formula  symmetry  case  theory  remark  result
Te2As2S  R-3m  -  LDA  -  CBM effective mass 0.08 m_0
Ca3Ag2Zn  Cmmm  -  BEEF-vdW  -  density of states within about 0.2 eV of the Fermi energy 0.873 states/eV per atom
La₃C  R-3m, No. 166  -  PBEsol  -  elastic stiffness c13 12.44 GPa; elastic stiffness c33 30.35 GPa; elastic stiffness c44 5.06 GPa; unscreened plasma energy averaged over polarisation directions 3.455 eV; in-plane Drude plasma frequency 3.574 eV; Drude ħω_p (c-axis component) 3.203 eV
Pt₃ScLu₂Li₃Ge₃  Imm2, No. 44  -  r2SCAN  -  formation energy -0.9 eV per atom
SnTi₃O₈  P-43m, No. 215  using the Zr₃SnO₈ cell parameters  PET-OMat-S (machine-learned potential)  without LO-TO splitting  ω_max(Γ) 636 cm⁻¹
Mo₄ZrSc  F-43m, No. 216  -  HSE06  without LO-TO splitting  ω_max(Γ) 313 cm⁻¹
AgLaSrSe₃  Cmcm, No. 63  -  PBE0  -  calculated band gap 2.9 eV
IrN₂  P2₁/c, No. 14  +2.4% biaxial (010) strain at constant perpendicular cell length  HSE06  -  calculated smallest direct gap 1.639 eV; elastic strain energy 31.39 meV atom⁻¹; average in-plane normal stress (+ tensile, − compressive) 21.98 GPa
Zn₂CdS₂Te  P3m1, No. 156  -  LDA  -  calculated smallest direct gap 0.158 eV
CdAgLaAs₂  P3m1, No. 156  using the LaAgCdP₂ cell parameters  LDA  -  calculated band gap 0.5 eV
SnBa₂OS₃  Immm, No. 71  -  r2SCAN+D3(BJ)  doubtful  direction-averaged optical dielectric constant 5.710; long-wavelength refractive index n_∞ averaged over polarisation directions 2.390
InBiNa₂Te₄  P2/m, No. 10  -  r2SCAN  -  crystal density 5.758 g cm⁻³; avg. NN distance r_NN 3.098 Å; unit cell dimension a 7.611 Å; cell parameter along the b axis 4.392 Å; lattice parameter c 8.001 Å; ∠(a, c) of the conventional cell 108.4 deg
K3Cu3P2  R-3m  at 4 GPa  HSE06  -  calculated band gap 2.0 eV
InCuCd₂S₄  I-42m, No. 121  -  PBEsol  doubtful: the gap is so narrow that the bands may be inverted  harmonic mean of the directional hole effective masses 0.192 m_0
YIrAl2  Cmcm  -  PBEsol  -  density of states within about 0.2 eV of the Fermi energy 0.635 states/eV per atom; Voigt–Reuss–Hill shear modulus 45.74 GPa; Young's modulus (Voigt–Reuss–Hill average) 119.7 GPa; Poisson's ratio (Voigt–Reuss–Hill average) 0.309; speed of sound (longitudinal, polycrystalline) 4.698 km/s; polycrystalline shear wave velocity 2.472 km/s
alpha-PtTi  -  (001) biaxial strain, ε = -1%  r2SCAN  -  density of states within about 0.2 eV of the Fermi energy 0.841 states/eV per atom; ⟨v_F⟩ 3.824 10⁵ m/s; elastic strain energy 4.033 meV atom⁻¹; average in-plane normal stress (+ tensile, − compressive) -4.261 GPa
ZnAuAgGeTe₄  I-4, No. 82  using the AgAuCdGeTe₄ cell parameters  r2SCAN  without LO-TO splitting  ω_max(Γ) 194 cm⁻¹
orthorhombic CaGeO₃ perovskite  -  -2.25% biaxial (100) strain at constant perpendicular cell length  G0W0+BSE  -  refractive index n at 589 nm with electron-hole interaction 1.916
HfCuGaAl  Pmmm  -  HSE06  -  calculated band gap 0.0 eV
Hf3PbO8  Immm  -  PBEsol0  -  calculated band gap 3.9 eV
WV₂Ge₂Si₄  C222, No. 21  -  LDA  -  formation energy -0.4 eV per atom
InCu₂AgSe₄  I-42m, No. 121  -  vdW-DF3-opt2  -  density of states within about 0.2 eV of the Fermi energy 0.670 states/eV per atom
PdTiS₂  R-3m, No. 166  -  SOGGA  -  formation energy -0.9 eV per atom
Ga₂Al₃Sb₂As₃  Cm, No. 8  (001) biaxial strain, ε = -0.5%  r2SCAN  -  average volume per atom 25 Å³ per atom
MnCuSb  P4/nmm, No. 129  -  PBEsol+SOC  -  total magnetic moment per atom 0.6 μ_B/atom
Ni₂Ir₂GeSi  P4mm, No. 99  -  PBEsol  -  elastic stiffness c33 391.0 GPa; elastic stiffness c44 46.20 GPa; Poisson's ratio (Voigt–Reuss–Hill average) 0.389; speed of sound (longitudinal, polycrystalline) 4.977 km/s; polycrystalline shear wave velocity 2.122 km/s; θ_D from the mean sound velocity 306.9 K
Ti4GaGe  P4/mmm  -  SCAN+rVV10  -  density of states within about 0.2 eV of the Fermi energy 0.486 states/eV per atom
ilmenite-type ZnGeO3  R-3  +1.2% biaxial strain in the (0001) plane  rigid-ion Morse (force field)  -  elastic strain energy 4.174 meV atom⁻¹; average in-plane normal stress (+ tensile, − compressive) 5.614 GPa
AlNb₂  I4/mmm, No. 139  -  r2SCAN-L  -  average volume per atom 17 Å³ per atom
GaPt₂Hf  P6₃/mmc, No. 194  (11-20) biaxial strain, ε = +0.75%  HISS  -  calculated band gap 0.0 eV
Mg₄BeSSe₄  R3m, No. 160  -  PBEsol  without LO-TO splitting  ω_max(Γ) 523 cm⁻¹
Ge₃S₅Se  Cm, No. 8  -  optB88-vdW  -  average volume per atom 21 Å³ per atom